With Boltzmann equation in r2SCAN, we obtain for Ca₄GdSe₅ (space group I4/mmm, #139) (remark: without scattering by electrons or spins; metallic, and in good metals electrons carry most of the heat; the lattice part leaves out scattering by electrons, so may be too high) a ratio of the best direction's lattice thermal conductivity to the worst's at 300 K by the Boltzmann equation in r2SCAN of 1.96, a lattice thermal conductivity in its worst direction at 300 K by the Boltzmann equation in r2SCAN of 7.05 W/(m K) and a mean lattice thermal conductivity at 300 K by the Boltzmann equation in r2SCAN of 11.54 W/(m K).
With r²SCAN, we obtain for Sr$_{2}$ScF$_{7}$ (space group P2$_{1}$/c) a computed band gap of 7.18 eV.
With HSE, we obtain for AlSiP (space group R3m) a lattice thermal conductivity along a at 300 K by the Boltzmann equation in HSE06 of 89.19 W/(m K), a lattice thermal conductivity along b at 300 K by the Boltzmann equation in HSE06 of 89.19 W/(m K), a lattice thermal conductivity along c at 300 K by the Boltzmann equation in HSE06 of 68.71 W/(m K), a free path beyond which half of the heat is carried at 300 K by the Boltzmann equation in HSE06 of 247.5 nm, a mean lattice thermal conductivity with one isotope of each element at 300 K by the Boltzmann equation in HSE06 of 83.57 W/(m K) and a share of the heat-carrying phonons' scattering that is by four-phonon collisions at 300 K by the Boltzmann equation in HSE06 of 7.3 %.
Calculations on Dy2MgS4 (space group Fd-3m) with r²SCAN yield a volume of 24.6 Å³ per atom.